Computed values

| compound | space group | case | method | remark | result |
|---|---|---|---|---|---|
| NiSi | Pnma | dissolved Ag, rich limits set by the pure elements or spontaneous vacancies, ignoring other compounds | r2SCAN meta-GGA | not checked against measurements | Ni-rich equilibrium activation enthalpy of interstitial diffusion, with its most stable site as the zero of energy 4.20 eV; Si-rich equilibrium activation enthalpy of interstitial diffusion, with its most stable site as the zero of energy 3.40 eV |
| TaSi₂ | P6₂22 | Mo impurity, chemical-potential range limited by precipitation of the pure elements or by vacancies forming spontaneously, without other compounds as competing phases | r2SCAN meta-GGA | not checked against measurements | Ta-rich equilibrium activation enthalpy of interstitial diffusion, with its most stable site as the zero of energy 6.03 eV; Si-rich equilibrium activation enthalpy of interstitial diffusion, with its most stable site as the zero of energy 7.41 eV |